At the r²SCAN molecular dynamics level, the recoil ejection of Cl from the surface of chlorinated HfO<sub>2</sub>(-111) (monoclinic) with 2.3 terminal Cl and 6.9 bridging Cl per square nanometre (1.31 nm² slab at 0 K, Cl launched along the outward normal from 0.47 Å below the top atom, 3 bonds to substrate Hf) (remark: not checked against measurements; the fragment may still share charge with the slab where its flight was stopped) shows an estimated outward kinetic energy E<sub>k</sub> retained by the chlorine atom after ejection by a recoil of 5.999 eV of 0.15 eV.